Calculated properties

formula; case; functional; remark; result
amorphous SiO2 with 4.1 OH per nm²; "band of the O-H stretch of hydrogen-bonded OH bonded to Si (the higher in wavenumber of 2 such; 2 modes per cell) at the reacting site after the step O-H* + SiMe3Cl → O-SiMe3* + HCl, 1.5 nm² cell"; r2SCAN+rVV10; "not checked against measurements; one small patch, and a learned potential made the glass; the product may have lower forms"; I_IR per cell (E ⊥ surface) 25 km/mol
otherwise H-saturated Si(110) surface; band of the bend of SiH bonded to three Si (4 modes per cell) at the reacting site before the step SiH2Cl2(g) → SiHCl2* + H* (at two bonded surface atoms (bare Si and bare Si)), 1.3 nm² cell; DFT-PBEsol; "not checked against measurements; rough, from few k-points"; total in-plane IR intensity per cell (both components added) 1100 km/mol